r²SCAN gives ZrCuSiAs (P4/nmm, #129) a plasma energy of 3.3 eV, a root mean square Fermi speed of 0.68 ×10⁶ m/s, a states of both spins at Fermi level of 0.15 per eV per atom, an electron phonon coupling lambda of 0.18, a transport electron phonon coupling of 0.18 and a phonon energy below which half of the transport coupling lies of 29 meV.
r2SCAN+rVV10 gives ordered WSe0.5S1.5 (P-6m2, #187) (calculated at 600 K) a cubic forces at classical thermal displacements percent of harmonic of 16, a four phonon percent of heat carrying phonons scattering of 9 and a tunnelling percent of conductivity of 0.00.
r²SCAN predicts that Ba2CuO2Cl (R-3m, #166) has a rms displacement along one axis at 0 K (Ba) of 0.041 Å, a rms displacement along one axis at 0 K (Cu) of 0.050 Å, a rms displacement along one axis at 0 K (O) of 0.064 Å and a rms displacement along one axis at 0 K (Cl) of 0.064 Å.
r²SCAN predicts that Na4MgSi2Se6 (C2) (remark: signs depend on the cell's orientation) has a piezoelectric strain coefficient (d34) of 1.8 pC/N and a piezoelectric strain coefficient (d36) of -1.6 pC/N.
r²SCAN predicts that CdSiN2 (I-42d) has a vibrational free energy (50 K) of 86 meV/atom, a vibrational free energy (100 K) of 85 meV/atom, a vibrational free energy (200 K) of 77 meV/atom, a vibrational free energy (298 K) of 63 meV/atom, a vibrational free energy (600 K) of -11 meV/atom and a vibrational free energy (1000 K) of -162 meV/atom.
r²SCAN gives La2NiPt3Si4 (P-4m2, #115) a superconducting gap of 0.87 meV, a gap spread of 81 %, a London penetration depth of 63 nm, a coherence length of 59 nm, a Sommerfeld coefficient with phonon enhancement of 26 mJ/(K² mol of formula units) and a states of both spins at Fermi level of 0.59 per eV per atom.
r²SCAN gives Gd5O4(SeO3)2Br3 (C2/m, #12) (calculated at 300 K) a cubic forces at classical thermal displacements percent of harmonic of 15, a four phonon percent of heat carrying phonons scattering of 27 and a tunnelling percent of conductivity of 37.
r²SCAN predicts that K5La4Si4O16F (I-4) (at 600 K) has a median free path (heat carriers) of 8.8 nm, a median speed (heat carriers) of 2.8 km/s and a median lifetime (heat carriers) of 2.9 ps.
r2SCAN+SOC gives p-type carriers in Ga2SnTe (I-42d, #122) (remark: The undoped crystal's own electrons and holes change the coefficient by 10 μV/K or more up to 10¹⁹ per cm³ at 600 K and up to 10¹⁹ at 900 K, and the second set's often at heavier doping and lower temperature too. Those values, of which some even have their sign reversed, hang on the gap, and on giving electrons and holes the same relaxation time. r2SCAN usually makes a gap too narrow. HSE06 gives these bands a gap of 0.56 eV) a Seebeck coefficient at 900 K (doping 1e+18 per cm³) of -136 μV/K, a Seebeck coefficient at 900 K (doping 1e+19 per cm³) of 195 μV/K, a Seebeck coefficient at 900 K (doping 1e+20 per cm³) of 211 μV/K and a Seebeck coefficient at 900 K (doping 1e+21 per cm³) of 93 μV/K.
r²SCAN gives yttrium pyrogermanate (Y2Ge2O7) (P43212, #96) (calculated at 600 K) a lattice thermal conductivity of 2.5 W/(m K), an isotopically pure lattice thermal conductivity of 2.5 W/(m K), a lattice thermal conductivity in 100 nm grains of 2.1 W/(m K), a lattice thermal diffusivity of 0.88 mm²/s, an isochoric heat capacity of 2.89 MJ/(m³ K) and a heat capacity weighted anharmonic linewidth percent of frequency of 4.2.
r2SCAN+rVV10 gives BaGdCuSe3 (Cmcm, #63) (calculated at 600 K) a lattice thermal conductivity within one 100 nm grain (a) of 1.3 W/(m K), a lattice thermal conductivity within one 100 nm grain (b) of 0.59 W/(m K) and a lattice thermal conductivity within one 100 nm grain (c) of 0.73 W/(m K).
r²SCAN gives ZnGaAlSe4 (I-4, #82) a vibrational free energy (50 K) of 32 meV/atom, a vibrational free energy (100 K) of 28 meV/atom, a vibrational free energy (200 K) of 9 meV/atom, a vibrational free energy (298 K) of -21 meV/atom, a vibrational free energy (600 K) of -156 meV/atom and a vibrational free energy (1000 K) of -394 meV/atom.
r²SCAN predicts that Pb2B2O5 (P1, #1) (remark: signs depend on the cell's orientation) has a piezoelectric stress coefficient (e21) of 0.20 C/m², a piezoelectric stress coefficient (e22) of -0.07 C/m², a piezoelectric stress coefficient (e23) of 0.03 C/m², a piezoelectric stress coefficient (e24) of -0.02 C/m², a piezoelectric stress coefficient (e25) of 0.03 C/m² and a piezoelectric stress coefficient (e26) of -0.24 C/m².
r2SCAN+rVV10 gives ordered CdTe0.25Se0.5S0.25 (I-42m, #121) (calculated at 300 K) a median free path (heat carriers) of 160 nm, a median speed (heat carriers) of 1.8 km/s and a median lifetime (heat carriers) of 81 ps.
r2SCAN+rVV10 and r2SCAN gives Li2Sn(OH)6·2H2O (P21/c, #14) an electron Frohlich coupling of 2.13, an electron polaron binding of 177 meV, an electron polaron mass of 0.78 m_e, a hole Frohlich coupling of 9.18 and a mean longitudinal polar phonon of 81 meV.
r2SCAN+U predicts that Sr4FePtO8 (Cmmm) has a vibrational free energy (50 K) of 50 meV/atom, a vibrational free energy (100 K) of 48 meV/atom, a vibrational free energy (200 K) of 35 meV/atom, a vibrational free energy (298 K) of 13 meV/atom, a vibrational free energy (600 K) of -92 meV/atom and a vibrational free energy (1000 K) of -289 meV/atom.
r2SCAN+rVV10 gives Ba2ScAlTe5 (Cmc21, #36) a rms displacement at 298 K (Ba, a) of 0.102 Å, a rms displacement at 298 K (Ba, b) of 0.131 Å, a rms displacement at 298 K (Ba, c) of 0.130 Å, a rms displacement at 298 K (Sc, a) of 0.106 Å, a rms displacement at 298 K (Sc, b) of 0.119 Å and a rms displacement at 298 K (Sc, c) of 0.116 Å.
r2SCAN+U predicts that ZnFeRhO4 (Imma) has a rms displacement along one axis at 298 K (Zn) of 0.075 Å, a rms displacement along one axis at 298 K (Fe) of 0.071 Å, a rms displacement along one axis at 298 K (Rh) of 0.055 Å and a rms displacement along one axis at 298 K (O) of 0.071 Å.
r2SCAN+U predicts that Mg3CoO4 (Cmmm, #65) (calculated at 600 K) has a median free path (heat carriers) of 28 nm, a median speed (heat carriers) of 5.0 km/s and a median lifetime (heat carriers) of 4.9 ps.
r²SCAN gives ordered Ga0.5Al0.5O (R-3m, #166) (calculated at 600 K) (remark: These force constants put the top of the spectrum at 736 cm⁻¹, where frozen waves give 822, so the fit is doubtful) a median free path (heat carriers) of 14 nm, a median speed (heat carriers) of 4.9 km/s and a median lifetime (heat carriers) of 2.5 ps.
HSE predicts that Mg4TiN4 (P-1) has an electronic permittivity of 5.14, a refractive index of 2.27, a birefringence of 0.071, a reflectance below the gap of 0.151 and an electronic polarisability of 14.8 Å³ per formula unit.
r²SCAN gives Ga7Te10 (R32) a refractive indices for light polarised (across c) of 2.964 and a refractive indices for light polarised (along c) of 3.082.
r²SCAN gives lacroixite (NaAl(PO4)F) (calculated at 300 K) a frequency below which heat is carried in 100 nm grains (50%) of 155 cm-1 and a frequency below which heat is carried in 100 nm grains (90%) of 449 cm-1.
HSE06+SOC gives p-type carriers in Sn2As2Te5 (P-3m1, #164) a Seebeck coefficient at 600 K (doping 1e+18 per cm³) of 80 μV/K, a Seebeck coefficient at 600 K (doping 1e+19 per cm³) of 164 μV/K, a Seebeck coefficient at 600 K (doping 1e+20 per cm³) of 168 μV/K and a Seebeck coefficient at 600 K (doping 1e+21 per cm³) of 62 μV/K.